PBEsol predicts that TlKSO4 [Pnma] has a mean surface energy of the equilibrium morphology of 0.22 J m-2, a surface area fraction of the dominant form on the equilibrium crystal shape of 38 %, a flatness of the Wulff polyhedron of 1.06, an elongation ratio of the Wulff shape of 1.1, an equilibrium crystal shape (ECS) sphericity Ψ of 0.94 and a formation energy of a 5 nm nanoparticle of -1.607 eV atom⁻¹.

r2SCAN+rVV10 predicts that Cd10Ag14Cs3 [P-3] has a mean surface energy of the equilibrium morphology of 0.27 J m-2, a surface area fraction of the dominant form on the equilibrium crystal shape of 71 %, a flatness of the Wulff polyhedron of 4.26, an elongation ratio of the Wulff shape of 1 and a formation energy of a 5 nm nanoparticle of 0.056 eV atom⁻¹.

r2SCAN+rVV10 gives CsCa4Hg2TlC16 [P-3m1] a mean surface energy of the equilibrium morphology of 0.74 J m-2, a surface area fraction of the dominant form on the equilibrium crystal shape of 68 %, a flatness of the Wulff polyhedron of 4.44, an elongation ratio of the Wulff shape of 1, an equilibrium crystal shape (ECS) sphericity Ψ of 0.65 and a formation energy of a 5 nm nanoparticle of -0.025 eV atom⁻¹.

PBEsol gives Sr4MnO6 [R-3c] a mean surface energy of the equilibrium morphology of 0.97 J m-2, a surface area fraction of the dominant form on the equilibrium crystal shape of 43 %, a flatness of the Wulff polyhedron of 1, an elongation ratio of the Wulff shape of 1.27, an equilibrium crystal shape (ECS) sphericity Ψ of 0.94 and a formation energy of a 5 nm nanoparticle of -2.509 eV atom⁻¹.

r2SCAN predicts that Cd2CuMo7 [C2/m] has a mean surface energy of the equilibrium morphology of 0.50 J m-2, a surface area fraction of the dominant form on the equilibrium crystal shape of 84 %, a flatness of the Wulff polyhedron of 9.45, an elongation ratio of the Wulff shape of 1.11 and an equilibrium crystal shape (ECS) sphericity Ψ of 0.44.

r2SCAN gives AlZr6Te [Cmcm] a mean surface energy of the equilibrium morphology of 1.29 J m-2, a surface area fraction of the dominant form on the equilibrium crystal shape of 32 %, a flatness of the Wulff polyhedron of 1.42, an elongation ratio of the Wulff shape of 1.01, an equilibrium crystal shape (ECS) sphericity Ψ of 0.91 and a formation energy of a 5 nm nanoparticle of -0.144 eV atom⁻¹.

r2SCAN predicts that TlZr5C4Sb [R3m] has a mean surface energy of the equilibrium morphology of 0.66 J m-2, a surface area fraction of the dominant form on the equilibrium crystal shape of 68 %, a flatness of the Wulff polyhedron of 4.56, an elongation ratio of the Wulff shape of 1, an equilibrium crystal shape (ECS) sphericity Ψ of 0.61 and a formation energy of a 5 nm nanoparticle of -0.696 eV atom⁻¹.

r2SCAN gives V2MgO6 [C2/c] a mean surface energy of the equilibrium morphology of 0.45 J m-2, a surface area fraction of the dominant form on the equilibrium crystal shape of 68 %, a flatness of the Wulff polyhedron of 1.16, an elongation ratio of the Wulff shape of 1.46, an equilibrium crystal shape (ECS) sphericity Ψ of 0.81 and a formation energy of a 5 nm nanoparticle of -2.620 eV atom⁻¹.

r2SCAN predicts that K2SiO3 [Cmcm] has a mean surface energy of the equilibrium morphology of 0.48 J m-2, a surface area fraction of the dominant form on the equilibrium crystal shape of 45 %, a flatness of the Wulff polyhedron of 1.98, an elongation ratio of the Wulff shape of 1.44, an equilibrium crystal shape (ECS) sphericity Ψ of 0.81 and a formation energy of a 5 nm nanoparticle of -2.445 eV atom⁻¹.

r2SCAN gives ReW2VO12 [P-1] a mean surface energy of the equilibrium morphology of 0.44 J m-2, a surface area fraction of the dominant form on the equilibrium crystal shape of 31 %, a flatness of the Wulff polyhedron of 1.25, an elongation ratio of the Wulff shape of 1.38, an equilibrium crystal shape (ECS) sphericity Ψ of 0.84 and a formation energy of a 5 nm nanoparticle of -2.095 eV atom⁻¹.

r2SCAN+U predicts that MoGaO3 [C2/m] has a mean surface energy of the equilibrium morphology of 1.25 J m-2, a surface area fraction of the dominant form on the equilibrium crystal shape of 33 %, a flatness of the Wulff polyhedron of 1.68, an elongation ratio of the Wulff shape of 1.15, an equilibrium crystal shape (ECS) sphericity Ψ of 0.84 and a formation energy of a 5 nm nanoparticle of -1.925 eV atom⁻¹.

r2SCAN predicts that Ti2Be4CaSr8BaN12 [P4/nmm] has a mean surface energy of the equilibrium morphology of 0.58 J m-2, a surface area fraction of the dominant form on the equilibrium crystal shape of 52 %, a flatness of the Wulff polyhedron of 2.17, an elongation ratio of the Wulff shape of 1, an equilibrium crystal shape (ECS) sphericity Ψ of 0.76 and a formation energy of a 5 nm nanoparticle of -1.054 eV atom⁻¹.